Calculated properties

Y3ZrIr4 (P4/mmm) by DFT (r2SCAN) → unscreened plasma energy of free electrons 4.30 eV, least unscreened plasma energy over polarisations 3.30 eV, lowest plasmon 11.77 eV, plasmonic quality −ε1/ε2 at 633 nm 0.53, sunlight absorbed by an opaque piece 39 %, daylight through a 10 nm film 41 %
Cu1 Ni9 Ti2 (P4/mmm) by DFT (r2SCAN) → unscreened plasma energy of free electrons 3.09 eV, least unscreened plasma energy over polarisations 2.20 eV, lowest plasmon 12.04 eV, plasmonic quality −ε1/ε2 at 633 nm 0.25, sunlight absorbed by an opaque piece 35 %, daylight through a 10 nm film 13 %
Fe15 Pd1 (Pm3̄m) by DFT (r2SCAN) → unscreened plasma energy of free electrons 5.85 eV, lowest plasmon 8.93 eV, plasmonic quality −ε1/ε2 at 633 nm 0.13, sunlight absorbed by an opaque piece 38 %, daylight through a 10 nm film 25 %, mean interband ε2 from 800 to 2500 nm 23
Ga1 Ru4 Sc3 (P4/mmm) by DFT (r2SCAN) → unscreened plasma energy of free electrons 6.11 eV, least unscreened plasma energy over polarisations 5.54 eV, lowest plasmon 11.68 eV, sunlight absorbed by an opaque piece 41 %, daylight through a 10 nm film 38 %, width of hyperbolic range 0.00 eV
Mg1 Nd1 Si2 (I4₁/amd) by DFT (r2SCAN) → unscreened plasma energy of free electrons 3.11 eV, least unscreened plasma energy over polarisations 1.98 eV, lowest plasmon 14.89 eV, sunlight absorbed by an opaque piece 44 %, daylight through a 10 nm film 21 %, width of hyperbolic range 0.00 eV
Cu1 In1 Pd4 (C2/m) by DFT (r2SCAN) → unscreened plasma energy of free electrons 5.98 eV, least unscreened plasma energy over polarisations 5.62 eV, plasmonic quality −ε1/ε2 at 633 nm 0.50, sunlight absorbed by an opaque piece 34 %, daylight through a 10 nm film 30 %, width of hyperbolic range 0.00 eV
Au3 Ga2 Zn2 (C2/m) by DFT (r2SCAN) → unscreened plasma energy of free electrons 7.31 eV, least unscreened plasma energy over polarisations 6.60 eV, lowest plasmon 12.84 eV, plasmonic quality −ε1/ε2 at 633 nm 0.86, sunlight absorbed by an opaque piece 24 %, daylight through a 10 nm film 21 %
Ag1 La1 Sc1 Zn1 (F4̄3m) by DFT (r2SCAN) → unscreened plasma energy of free electrons 3.77 eV, lowest plasmon 4.78 eV, width of clear window above plasmon 0.00 eV, plasmonic quality −ε1/ε2 at 633 nm 0.46, sunlight absorbed by an opaque piece 43 %, daylight through a 10 nm film 46 %